Simulation summary

compound & space group & system & theory & remark & result & measured \\
\hline
Sr5Bi2OTe & P4/mmm & - & hybrid DFT (HSE06) & - & density 5.521 g/cm3; mean nearest-neighbour (NN) spacing 2.996 angstrom; lattice parameter along the a axis 4.974 angstrom; lattice parameter c 12.16 angstrom; average distance from the Te site to its 2 nearest neighbors 3.210 angstrom & - \\
ZnAgCuBr$_{4}$ & P1 & P1 ordering, 50% unlike pairs & OFR2 & doubtful: it includes the strain energy of another functional's geometry & ΔE$_{f}$ -0.69 eV/atom & - \\
LaSb & P4/mmm & - & DFT (r2SCAN) & - & calculated bandgap energy 0.00 eV & LaSb (NaCl type, Fm-3m): band gap = 0 eV (a metal, no gap) \\
Zr$_{2}$HfS$_{2}$Te$_{3}$Se & P1 & - & HSE06+D3(BJ) & doubtful: it includes the strain energy of another functional's geometry & relative energy taking the Cm atomic ordering with 44% unlike-species pairs as zero -7.307 meV atom⁻¹ & - \\
Mg$_{2}$Ge & P4/nmm & - & DFT (r2SCAN) & - & volume per atom 20.2 Å3/atom & - \\
In2Ga3P3Sb2 & R3m & - & PET-OMAD-S (machine-learned potential) & - & volume per atom 25.4 Å3/atom & - \\
ordered Zr$_{0.5}$Ti$_{0.5}$Se$_{1.5}$Te$_{0.5}$ & Cm & biaxially strained by -3% in the (100) plane & r²SCAN+rVV10 & - & volume per atom 24.3 Å3/atom & - \\
Ga$_{7}$N$_{5}$P$_{2}$ & R3m & - & PET-OMat-S (machine-learned potential) & - & bulk modulus 121 GPa & - \\
AlCo$_{7}$ & Fm$\bar{3}$m & biaxially strained by +0.75% in the (001) plane & AM05 & - & volume per atom 10.5 Å3/atom & - \\
ordered Hf$_{0.5}$Zr$_{0.5}$S$_{1.75}$Se$_{0.25}$ & P3m1 & uniaxial [0001] strain of +2% & HSE06+D3 & - & average electron effective mass 0.64 m_e & - \\
CuSiPS & R3m & - & MACE-MPA-0+D3(BJ) (machine-learned potential) & - & bulk modulus 95 GPa & - \\
MnFe4Co2Pd & I4/mmm & - & DFT-PBEsol & - & net spin moment 2.15 μB per atom & - \\